We ran r2SCAN on ScTi7 (P-6m2) and found that its density of states within about 0.4 eV of the Fermi level is 1.023 states/eV per atom and its energy of mixing from Ti and Sc in the P63/mmc structure is 29.66 meV/atom.
When Zr2VMn intermetallic (R-3m) (on the lattice of Zr2VW) is calculated with r2SCAN, the density of states within about 0.4 eV of the Fermi level is 1.167 states/eV per atom, the spin polarisation near the Fermi level is -22.73 % and the largest spin moment on one atom is 3.904 μB.
We ran HSE12 on LaRh2PdB (lanthanum rhodium palladium boride) (P4/mmm) and found that its density of states within about 0.4 eV of the Fermi level is 0.143 states/eV per atom.
When Nb2MoAlC2 (niobium molybdenum aluminum carbide) (P63mc) is calculated with N12, the density of states within about 0.4 eV of the Fermi level is 0.406 states/eV per atom.